{"compound": "Zr4Pd7Ga6", "space_group": "Im-3m", "method": "r2SCAN meta-GGA", "real dielectric function ε1(633 nm)": 3.7, "absorptive part ε2 of the complex permittivity for 633 nm light": 16}
{"compound": "SrMgAg2Sn2", "space_group": "P-3m1", "method": "r2SCAN meta-GGA", "L* value": 69, "a* coordinate in CIELAB color space": 9, "CIE b*": -9, "CIELAB chroma": 13}
{"compound": "KLiSn", "space_group": "I4/mmm", "method": "r2SCAN meta-GGA", "DOS at EF [per eV per atom]": 0.22}
{"compound": "Ni2Rh2Zn3", "space_group": "C2/m", "method": "r2SCAN meta-GGA", "⟨q_Bader⟩(Ni) [e]": -0.07, "⟨q_Bader⟩(Rh) [e]": -0.49, "⟨q_Bader⟩(Zn) [e]": 0.37}
{"compound": "Ca2Ag3Ga4Sn", "space_group": "P-4m2", "method": "r2SCAN meta-GGA", "formation energy [eV/atom]": -0.3}
{"compound": "Ca2Ir2Sn", "space_group": "C2/c", "method": "r2SCAN meta-GGA", "second-order elastic constant C11 [GPa]": 168, "second-order elastic constant C12 [GPa]": 58.8, "second-order elastic constant C13 [GPa]": 85.2, "second-order elastic constant C22 [GPa]": 108, "second-order elastic constant C23 [GPa]": 56.7, "second-order elastic constant C33 [GPa]": 154}
{"compound": "Ca2CePaP4", "space_group": "P2/m", "method": "r2SCAN meta-GGA", "Ca 3d partial density of states at the Fermi level per eV per Ca atom": 0.094, "Ce 5d partial density of states at the Fermi level per eV per Ce atom": 0.14, "Ce 4f partial density of states at the Fermi level per eV per Ce atom": 2.34, "Pa 6d partial density of states at the Fermi level per eV per Pa atom": 0.16, "Pa 5f partial density of states at the Fermi level per eV per Pa atom": 0.23, "P 3p partial density of states at the Fermi level per eV per P atom": 0.013}
{"compound": "In3UI2Br6", "space_group": "C2/m", "method": "r2SCAN+U", "energy above the convex hull [meV/atom]": 87, "ρ [g/cm^3]": 4.80}
{"compound": "La4AuO7", "space_group": "C2/m", "method": "r2SCAN meta-GGA", "imaginary part of the dielectric constant due to interband transitions at 3 eV": 0.49, "imaginary part of the dielectric constant due to interband transitions at 5 eV": 1.9}
{"compound": "sinhalite (MgAlBO4)", "method": "r2SCAN meta-GGA", "zz component of the Mg electric-field-gradient tensor in its principal axis system [×10²¹ V/m²]": 1.09, "magnesium electric field gradient (EFG) asymmetry parameter": 0.40, "magnitude of e²qQ/h at the Mg site [MHz]": 5.26, "highest zero-field quadrupole resonance frequency of the Mg nuclei [MHz]": 1.53, "zz component of the Al electric-field-gradient tensor in its principal axis system [×10²¹ V/m²]": 2.19, "aluminum electric field gradient (EFG) asymmetry parameter": 0.70}
{"compound": "Cu3TiCl2F6", "space_group": "C2/m", "method": "r2SCAN+U", "saturation magnetization [T]": 0.060, "DOS spin polarization at EF [%]": -100}
{"compound": "BaPdCl5", "space_group": "Immm", "method": "r2SCAN+rVV10", "Pd–Cl nearest-neighbor distance [Å]": 2.32, "Ba–Cl nearest-neighbor distance [Å]": 3.30}
{"compound": "Ba6AgAs", "space_group": "P-31c", "method": "r2SCAN meta-GGA", "V/N [Å³/atom]": 56}
{"compound": "Sc8SnSb5", "space_group": "I-4", "method": "r2SCAN meta-GGA", "second-order elastic constant C16 [GPa]": -1.4}
{"compound": "Rb2PaSnSe4", "space_group": "P2/m", "system": "tin-119 Mössbauer spectra", "method": "r2SCAN+rVV10", "Sn Mössbauer isomer shift with respect to CaSnO3 or SnO2 [mm/s]": 3.88, "Sn Mössbauer ΔEQ [mm/s]": -0.17, "zz component of the Sn electric-field-gradient tensor in its principal axis system [×10²¹ V/m²]": 2.11, "tin electric field gradient (EFG) asymmetry parameter": 0.06}
{"compound": "Y2Co3Ru", "space_group": "R-3m", "method": "r2SCAN meta-GGA", "mean atoms-in-molecules (AIM) basin volume for Y [Å³]": 14.6, "mean atoms-in-molecules (AIM) basin volume for Co [Å³]": 15.8, "mean atoms-in-molecules (AIM) basin volume for Ru [Å³]": 20.8}
{"compound": "MgPuF5", "space_group": "C2/c", "method": "r2SCAN meta-GGA", "formation energy [eV/atom]": -3.9}
{"compound": "Pt5Al3", "space_group": "Pbam", "method": "r2SCAN meta-GGA", "second-order elastic constant C44 [GPa]": 75.7, "second-order elastic constant C55 [GPa]": 99.2, "second-order elastic constant C66 [GPa]": 44.4}
{"compound": "Rb5KAu6", "space_group": "Immm", "method": "r2SCAN meta-GGA", "mean atoms-in-molecules (AIM) basin volume for Rb [Å³]": 26.8, "mean atoms-in-molecules (AIM) basin volume for K [Å³]": 21.1, "mean atoms-in-molecules (AIM) basin volume for Au [Å³]": 41.4}
{"compound": "Na2AgCdBr6", "space_group": "P1", "method": "r2SCAN+rVV10", "formation energy [eV/atom]": -1.1}
{"compound": "NiB2S4O16", "space_group": "C2/c", "method": "r2SCAN+U", "Ni 3d orbital occupancy per atom": 8.1, "centroid of the occupied Ni 3d PDOS (E_VBM = 0) [eV]": -2.22, "B 2p orbital occupancy per atom": 1.1, "centroid of the occupied B 2p PDOS (E_VBM = 0) [eV]": -7.94, "S 3p orbital occupancy per atom": 1.3, "centroid of the occupied S 3p PDOS (E_VBM = 0) [eV]": -6.67}
{"compound": "Ti2Ni-type Mg2Pd", "method": "r2SCAN meta-GGA", "modulus of rigidity [GPa]": 31.7, "Young's modulus [GPa]": 83.3, "Poisson coefficient": 0.31, "ρ [g/cm^3]": 4.74, "bulk modulus [GPa]": 74.6, "AU": 0.00}
{"compound": "CuZnV2O7", "space_group": "C2", "method": "r2SCAN meta-GGA", "mh* along b [m_e]": 13, "hole effective mass mh* at 11° from [100] [m_e]": 17, "effective mass of holes at 11° to the ab-plane normal [m_e]": 28}
{"compound": "C6H15BrN3NaO3", "space_group": "P31c", "method": "r2SCAN+rVV10", "zz component of the Na electric-field-gradient tensor in its principal axis system [×10²¹ V/m²]": -0.32, "sodium electric field gradient (EFG) asymmetry parameter": 0.00, "magnitude of e²qQ/h at the Na site [MHz]": 0.801, "highest zero-field quadrupole resonance frequency of the Na nuclei [MHz]": 0.401, "zz component of the O electric-field-gradient tensor in its principal axis system [×10²¹ V/m²]": -16.4, "oxygen electric field gradient (EFG) asymmetry parameter": 0.92}